First-principles data

[r2SCAN+rVV10] (101)-oriented Cd₁₂Hg₅PbSe₆S₁₂ surface in Cm: surface energy = 0.42 J/m²
[r2SCAN+rVV10] (112)-oriented Sn₂Ca₃Se₂S₃ surface in I4/mmm: surface energy = 0.53 J/m²